First-principles data

Formula	Symmetry	Case	Theory	Remark	Result
MgLa4Cu	P4/mmm, tetragonal	(101) surface, t_film = 10.6 Å	r²SCAN	-	⟨d_NN⟩ 3.123 Å; height difference between the highest and lowest nuclei in the film 9.608 Å; minimum nearest-neighbour distance 2.877 Å
W4Mo	I4/m	neutral W vacancy, 25-atom cell, W-rich	PBEsol	doubtful	formation energy E_f 3.4 eV
K3ScTa2O9	P-3m1	neutral O vacancy (next to 2 Ta), 30-atom cell, from the pure elements	SevenNet-0 (machine-learned potential)	-	formation energy E_f -0.5 eV
NbFeIrAl	F-43m	neutral Ir vacancy, 32-atom cell	PBEsol	-	average nearest-neighbor outward relaxation at the defect site -0.105 Å; maximum atomic displacement in the host lattice 0.167 Å
L21 TiCo2Al	-	point defect W_{Ti}, sublattice concentration 1/8	SevenNet-l3i5 (machine-learned potential)	-	substitution energy 1.9 eV
Ba2InTaO6	Fm-3m	-	evGW@r2SCAN	-	calculated largest E_g near the Fermi energy 6.493 eV; calculated HOMO-LUMO energy gap ΔE_HL 6.493 eV
Sr2LaRh	R3m, rhombohedral	(11-20) surface, t_film = 10.4 Å	r²SCAN	-	⟨d_NN⟩ 2.874 Å; height difference between the highest and lowest nuclei in the film 9.367 Å; minimum nearest-neighbour distance 2.519 Å
Tl2HgSe2	Pbam, orthorhombic	(010) surface, t_film = 11.4 Å	PBEsol	-	conduction band minimum below the vacuum level 4.4 eV
Mn2FeB2	P4/mbm	-	PBEsol+DMFT	-	maximum long-time d-shell magnetic moment in the paramagnetic phase 1.251 μ_B; largest equal-time local magnetic moment of any d shell 2.264 μ_B
Zr3TiPt4Pd8	I4/mmm, tetragonal	-	EAM (force field)	-	G_H 25.61 GPa; Hill Young's modulus E_H 73.07 GPa; highest zone-center phonon frequency of the computed cell 220.2 cm^-1; mixing enthalpy with respect to P4/mmm ZrPtPd2 and P4/mmm TiPtPd2 -7.447 meV/atom; Poisson's ratio (Voigt–Reuss–Hill average) 0.427; polycrystalline longitudinal elastic wave velocity v_l 4.075 km s⁻¹
Y3Cu7Zn2	C2/m, monoclinic	point defect Ta_{Y} (16-fold site), sublattice concentration 1/9	r²SCAN	-	DOS near E_F (about ±0.4 eV) 0.586 states/eV per atom
TaPd5Al	P4/mmm, tetragonal	-	MS1	-	DOS near E_F (about ±0.4 eV) 0.424 states/eV per atom
Zr2S3	R-3, rhombohedral	(11-20) surface, t_film = 12.3 Å	LDA	-	E_vac − E_F 4.8 eV
MgRhPdGa	F-43m, cubic	point defect Ga_{Pd}⁰, 32-site supercell	PBEsol	-	DOS near E_F (about ±0.4 eV) 0.428 states/eV per atom
LiF2H	R-3m, rhombohedral	point defect V_{F}⁰, 32-site supercell	r²SCAN	-	total spin magnetic moment of the cell 1 μ_B; largest atomic spin magnetic moment 0.322 μ_B
BaRhCoSn2	P4/nmm	-	r2SCAN+rVV10	-	DOS near E_F (about ±0.4 eV) 0.832 states/eV per atom